Calculated properties

| Compound | Symmetry | Case | Theory | Result |
|---|---|---|---|---|
| Rb2TeAt6(101) slab | I4/m, #87 | 13.5-Å-thick slab | HSE06 | mean NN distance 3.218 Å; distance between the top and bottom atomic planes of the slab 10.87 Å; shortest nearest-neighbor distance 3.026 Å |
| TiRhPtAu(100) slab | I-4m2, #119 | 5.9-Å-thick slab | r2SCAN | mean NN distance 2.564 Å; distance between the top and bottom atomic planes of the slab 4.422 Å; shortest nearest-neighbor distance 2.430 Å |
| Hf5MnFe4(110) slab | P4/mmm, #123 | 8.8-Å-thick slab | r2SCAN | mean NN distance 2.677 Å; distance between the top and bottom atomic planes of the slab 6.907 Å; shortest nearest-neighbor distance 2.650 Å |
| Dy2O2S | P-3m1 | (11-20) surface, 3.8 Å film | PBEsol | mean NN distance 2.212 Å; distance between the top and bottom atomic planes of the slab 2.046 Å; shortest nearest-neighbor distance 2.082 Å |
| Ca2Ni2GaC(100) slab | Immm, #71 | 8.0-Å-thick slab | r2SCAN | mean NN distance 2.122 Å; distance between the top and bottom atomic planes of the slab 6.226 Å; shortest nearest-neighbor distance 1.750 Å |
| SrPd2Si2 | - | (100) thin film, ~8 Å thick, outermost Pd replaced by Pt | PBEsol | mean NN distance 2.539 Å; distance between the outermost atomic planes 6.841 Å; nearest-neighbour distance from a substitution site to the rest of the slab 2.361 Å |
| BaSrBiF2(100) slab | I4mm, #107 | 4.1-Å-thick slab | PBEsol | mean NN distance 2.617 Å; distance between the top and bottom atomic planes of the slab 4.383 Å; shortest nearest-neighbor distance 2.372 Å |
| ThOPo | P4/nmm, #129 | 2D form, number of layers: 1 | r2SCAN+D3(BJ) | mean NN distance 2.727 Å; distance between the outermost atomic planes 6.121 Å; length of lattice vector a 4.056 Å |
| Cu2GeS3(010) slab | Imm2, #44 | 16.5-Å-thick slab | r2SCAN | mean NN distance 2.220 Å; distance between the top and bottom atomic planes of the slab 14.93 Å; shortest nearest-neighbor distance 2.185 Å |
| Ni2Si(100) slab | P4/nmm, #129 | 15.3-Å-thick slab | r2SCAN | mean NN distance 2.235 Å; distance between the top and bottom atomic planes of the slab 13.71 Å; shortest nearest-neighbor distance 2.208 Å |
| IrCo8(001) slab | I4/mmm, #139 | 3.5-Å-thick slab | PBEsol | mean NN distance 2.328 Å; distance between the top and bottom atomic planes of the slab 1.647 Å; shortest nearest-neighbor distance 2.308 Å |
| CoPdP | P4/nmm | (100) surface, 3.6 Å film | r2SCAN | mean NN distance 2.226 Å; distance between the top and bottom atomic planes of the slab 1.740 Å; shortest nearest-neighbor distance 2.152 Å |
| MgPb3S3Se(010) slab | Cm, #8 | 6.1-Å-thick slab | HSE06 | mean NN distance 2.609 Å; distance between the top and bottom atomic planes of the slab 4.243 Å; shortest nearest-neighbor distance 2.333 Å |
| ZrTa2SiC4(11-20) slab | P3m1, #156 | 5.0-Å-thick slab | PBEsol | mean NN distance 1.973 Å; distance between the top and bottom atomic planes of the slab 3.671 Å; shortest nearest-neighbor distance 1.825 Å |
| Ba6Sr2Pd(111) slab | Fm-3m, #225 | 7.2-Å-thick slab | r2SCAN | mean NN distance 3.379 Å; distance between the top and bottom atomic planes of the slab 3.474 Å; shortest nearest-neighbor distance 3.113 Å |
| AlSe | P63mc, #186 | 2D form, 4 monolayers | r2SCAN+D3(BJ) | mean NN distance 2.442 Å; distance between the outermost atomic planes 29.46 Å; avg. interlayer spacing 8.201 Å |